At the r²SCAN level, the (001) surface of BaOs2P2 (I4/mmm) shows a specific surface energy of 0.74 J/m2. According to PBE, the (110) surface of Th2Ge (I4/mcm) has a specific surface energy of 1.36 J/m2. At the r²SCAN level, the (10$\bar{1}$0) face of B$_2$Ir$_3$Lu (P6/mmm, no. 191) shows a specific surface energy of 2.26 J/m2. According to r²SCAN+rVV10, the (001) surface of Hf2SnSb3 (P-4m2) has a specific surface energy of 1.08 J/m2. According to r²SCAN+rVV10, the (100) face of CoH$_2$O$_4$Rh (Cm, no. 8) (spin polarization neglected) has a specific surface energy of 0.53 J/m2. According to r²SCAN, the (001) face of orthorhombic Au$_2$Pb has a specific surface energy of 0.53 J/m2. According to r²SCAN, the (001) face of BaIr$_4$Lu$_3$ (P4/mmm, no. 123) (differently terminated) has a specific surface energy of 1.48 J/m2. According to r²SCAN, the (001) face of BaHf$_2$Pd$_2$ (I4/mmm, no. 139) (differently terminated) has a specific surface energy of 1.15 J/m2. At the vdW-DF3-opt2 level, the (010) face of BiCl$_6$Tl (C2/m, no. 12) shows a specific surface energy of 0.12 J/m2. At the r²SCAN level, the (01$\bar{1}$2) face of delafossite AgLuO$_2$ (R$\bar{3}$m, no. 166) shows a specific surface energy of 0.84 J/m2. According to r²SCAN+rVV10, the (211) surface of LaPd3Se4 (Pm-3n) has a specific surface energy of 0.86 J/m2. At the r²SCAN level, the (001) face of CaLaSi$_2$ (Amm2, no. 38) shows a specific surface energy of 0.65 J/m2. At the r²SCAN level, the (100) face of AlLa$_2$Ru$_2$ (C2/c, no. 15) shows a specific surface energy of 1.14 J/m2. According to PBE, the (001) face of IrSiTh (P4/nmm, no. 129) has a specific surface energy of 0.96 J/m2. According to PBE, the (111) surface of YRh2 (Fd-3m) has a specific surface energy of 1.79 J/m2. At the r²SCAN+rVV10 level, the (010) face of AlGaS$_3$ (Cmc2$_1$, no. 36) shows a specific surface energy of 0.15 J/m2.